Compound & Theory & Remark & Result \\
\hline
F$\bar{4}$3m CdTe(110) covered by I4/mmm Y$_2$BiO$_2$(001) & r2SCAN+rVV10 & this method failed a lab check: work of separation & interfacial work of separation 1.85 J/m² \\
I4/mcm Mo$_2$B(101) covered by Pnma Co$_2$Si(101) & r2SCAN+rVV10 & - & interfacial work of separation 5.32 J/m²; shortest distance across the interface 1.98 Å; interfacial contact potential 0.90 eV \\
P6$_3$/mmc MoTe$_2$(0001) covered by P6$_3$/mmc Nb$_2$AlC(0001) & r2SCAN+rVV10 & this method failed a lab check: work of separation & interfacial work of separation 1.89 J/m² \\
P6/mmm YSi$_2$(10$\bar{1}$0) covered by P4/mmm FePd(001) & r2SCAN+rVV10 & - & interfacial work of separation 3.20 J/m²; shortest distance across the interface 2.31 Å; interfacial contact potential -0.08 eV \\
Cr(110) on top of ZnTiO$_3$(0001) & r2SCAN+rVV10 & this method failed a lab check: a work of adhesion's change between two substrates & interfacial work of separation 1.47 J/m²; work of adhesion (capped at twice the metal surface energy) 1.47 J/m²; contact angle (CA) 122 deg \\
P2$_1$/c La$_2$SiO$_5$(010) covered by P2$_1$/c HfO$_2$(11$\bar{1}$) & r2SCAN+rVV10 & - & interfacial work of separation 1.11 J/m²; shortest distance across the interface 2.09 Å; interfacial dipole shift 1.42 eV \\
Mg(0001) on Ti-ended Ti2SC(0001) (211 MAX structure) & r2SCAN+rVV10 & - & interfacial work of separation 2.58 J/m²; work of adhesion (capped at twice the metal surface energy) 1.33 J/m²; contact angle (CA) 0 deg; interface spacing 2.61 Å \\
P$\bar{3}$m1 SnSe$_2$(0001) covered by I$\bar{4}$2d AgGaSe$_2$(110) & r2SCAN+rVV10 & - & interfacial work of separation 0.20 J/m²; shortest distance across the interface 3.40 Å; interfacial dipole shift -0.09 eV \\
F$\bar{4}$3m GaP(110) covered by Pnnm FeAs$_2$(010) & r2SCAN+rVV10 & - & interfacial work of separation 1.61 J/m²; shortest distance across the interface 2.37 Å; interfacial dipole shift -0.23 eV \\
Fm$\bar{3}$m CoSi$_2$(111) covered by Fm$\bar{3}$m Pd(111) & r2SCAN+rVV10 & - & interfacial work of separation 4.18 J/m²; shortest distance across the interface 2.23 Å; interfacial contact potential 0.11 eV \\
P4/nmm CaHCl(001) covered by F$\bar{4}$3m CdTe(110) & r2SCAN+rVV10 & - & interfacial work of separation 0.17 J/m²; shortest distance across the interface 3.68 Å; interfacial dipole shift -0.03 eV \\
Im$\bar{3}$m Mo(100) covered by Cmcm TiSi$_2$(010) & r2SCAN+rVV10 & - & interfacial work of separation 4.73 J/m²; shortest distance across the interface 2.43 Å; interfacial contact potential 0.33 eV \\
C2/m GaTe(20$\bar{1}$) covered by P$\bar{3}$m1 Ta$_2$C(0001) & r2SCAN+rVV10 & this method failed a lab check: work of separation & interfacial work of separation 2.01 J/m² \\
Na(110) on top of TaN-terminated ε-TaN-type TaN(0001) & r2SCAN+rVV10 & - & interfacial work of separation 2.02 J/m²; work of adhesion (capped at twice the metal surface energy) 0.53 J/m²; contact angle (CA) 0 deg; interface spacing 1.76 Å \\
I$\bar{4}$2d CuGaTe$_2$(110) covered by R3m NiS(11$\bar{2}$0) & r2SCAN+rVV10 & this method failed a lab check: work of separation & interfacial work of separation 0.50 J/m² \\
Fm-3m Co(111) on P4/nmm SrHBr(001) & r2SCAN+rVV10 & this method failed a lab check: work of separation & interfacial work of separation 0.43 J/m² \\